First-principles data

Q: What does LDA give for the (112̄0) facet of rhombohedral ordered InP₀.₅Sb₀.₅ (space group R3m, No. 160) (slab thickness = 8.9 Å)?
A: The surface energy per unit area is 0.56 J m⁻².

Q: What does PET-OMat-S (machine-learned potential) give for the (100) facet of monoclinic TaW₂Si₆ (space group C2/m, No. 12) (slab thickness = 15.8 Å)?
A: The surface energy per unit area is 2.13 J m⁻².

Task: estimate the GGA-PBEsol result for the (100) facet of tetragonal BaRhAgAs₂ (space group I4̄m2, No. 119) (slab thickness = 4.4 Å) (remark: doubtful: it includes the strain energy of another functional's geometry).
Answer: surface energy per unit area 0.65 J m⁻²

Task: estimate the SevenNet-l3i5 (machine-learned potential) result for the (0001) surface of MoPb2 (space group P6222) (7.6 Å film).
Answer: surface energy per unit area -0.26 J m⁻²

Q: What does LDA give for the (001) facet of rocksalt lithium bromide (slab thickness = 8.1 Å)?
A: The surface energy per unit area is 0.22 J m⁻².

Q: What does GGA-PBE give for the (100) facet of orthorhombic ordered PtGe₀.₅Si₀.₅ (space group Pmn2₁, No. 31) (slab thickness = 5.4 Å) (remark: doubtful: it includes the strain energy of another functional's geometry)?
A: The surface energy per unit area is 1.40 J m⁻².

Task: estimate the r²SCAN result for the (100) facet of tetragonal digallium pentatelluride (Ga₂Te₅) (space group I4/m, No. 87) (slab thickness = 7.9 Å).
Answer: surface energy per unit area 0.18 J m⁻²

Task: estimate the PET-OMAD-S (machine-learned potential) result for the (110) facet of gamma titanium aluminide (slab thickness = 10.0 Å).
Answer: surface energy per unit area 1.79 J m⁻²

Q: What does GGA-PBEsol give for the (112̄0) facet of hexagonal WSiC₂ (space group P6₃mc, No. 186) (slab thickness = 7.7 Å)?
A: The surface energy per unit area is 2.18 J m⁻².

Task: estimate the r²SCAN result for the (0001) facet of rhombohedral indium sulfide (In₂S₃) (space group R3̄c, No. 167) (slab thickness = 11.9 Å) (remark: doubtful: it includes the strain energy of another functional's geometry).
Answer: surface energy per unit area 0.21 J m⁻²

Q: What does PET-OMAD-S (machine-learned potential) give for the (101̄0) facet of trigonal Au₂CuSn₃ (space group P3̄m1, No. 164) (slab thickness = 3.7 Å)?
A: The surface energy per unit area is 0.62 J m⁻².

Q: What does PET-OMAD-S (machine-learned potential) give for the (0001) facet of hexagonal KMo₃S₃ (space group P6₃/m, No. 176) (slab thickness = 10.9 Å)?
A: The surface energy per unit area is 0.97 J m⁻².